| Crystal | Space group | Case | Method | Remark | Result |
|---|---|---|---|---|---|
| α-Zr | P63/mmc | +3% biaxial strain in the (10-10) plane, other dimensions held | EAM (force field) | without LO-TO splitting | highest optical phonon frequency at Γ 178 cm⁻¹ |
| Al1 Ga2 In1 S6 | #8 | - | TPSS | - | calculated direct gap Eg,dir 1.621 eV |
| Bi1 Sb3 Te6 | - | freestanding sheet | DFT-HSE06 | - | electron affinity (EA) 4.37 eV |
| Al1 Co1 Rh1 | #156 | - | DFT-PBEsol | - | density of states within about 0.2 eV of the Fermi energy 0.879 states/eV per atom; Fermi-surface average of vF 2.990 10⁵ m/s; spin polarization P close to the Fermi level -38.54 % |